{"formula": "CaTiN2", "sg": "Cmc21", "case": "(130) surface", "xc": "DFT (r2SCAN)", "ionization energy [eV]": 3.79}